When the gas-phase reaction TiBr3 → TiBr2 + Br is calculated with a collision-limit estimate on r2SCAN-D4//PBE0-D3(BJ) (remark: not checked against measurements), the log10 of an upper bound on the high-pressure rate constant in s⁻¹ (200 °C) is -26.0, the log10 of an upper bound on the high-pressure rate constant in s⁻¹ (300 °C) is -18.5 and the log10 of an upper bound on the high-pressure rate constant in s⁻¹ (400 °C) is -13.3.
When F_i-Au_Si in Si (silicon) (charge +1, spin 1/2, about Cs symmetry, nucleus: Si with 4 Si at 2.34 to 2.35 Å, 3.72 Å from the atom with the most spin) is calculated with HSE06 (remark: the isotropic part lacks core polarization), the isotropic ²⁹Si hyperfine coupling a is -39.6 MHz and the axial ²⁹Si hyperfine coupling b (A∥ = a + 2b) is -7.13 MHz.